[WC] SnPb3S3Se (space group Pmmm) (remark: doubtful: it includes the strain energy of another functional's geometry): mixing energy relative to Pb4S3Se and Sn4S3Se in the Pmmm structure = 4.270 meV per atom